Calculated properties

Formula & Symmetry & Case & Theory & Relative change in the (0001) interplanar spacing [%] \\
\hline
Ni2PAs & P-6m2 & +2% biaxial strain in the (0001) plane & DFT (PBEsol) & -1.730 \\
InSbSe$_3$ & R3m & biaxial ε$_∥$ = +0.75%, (0001) plane & r2SCAN+D3(BJ) & -0.783 \\